r2SCAN gives Hf2FeNiAs2 (I-42d) a ΔHf of -0.73 eV atom⁻¹.

r2SCAN+rVV10 predicts that InSbSe (P3m1) has a ΔHf of -0.41 eV atom⁻¹.

r2SCAN+rVV10 gives Hf4NbIrBi2 (I4/mcm) a ΔHf of -0.42 eV atom⁻¹.

HSE06+D3 gives (Te2S2)(SO3F)2 (P-1) a ΔHf of -1.04 eV atom⁻¹.

r2SCAN+rVV10 gives TiTeSe2O8 (Aem2) a ΔHf of -1.37 eV atom⁻¹.

r2SCAN gives Pb4Sn2Ta2O13 (C222_1) a ΔHf of -2.13 eV atom⁻¹.

r2SCAN gives Ta5ZnGe2 (I4/mcm) a ΔHf of -0.30 eV atom⁻¹.

r2SCAN+U gives SrW2O6 (C2/m) a ΔHf of -2.47 eV atom⁻¹.

HSE06 gives CaGaTiN3 (Cc) a ΔHf of -1.13 eV atom⁻¹.

r2SCAN+rVV10 gives Cs4BeBiSb (R3m) a ΔHf of -0.48 eV atom⁻¹.

r2SCAN predicts that Na4Ga3Ge3O12Br sodalite has a ΔHf of -1.99 eV atom⁻¹.

r2SCAN gives MgZnAsI (R-3m) a ΔHf of -0.72 eV atom⁻¹.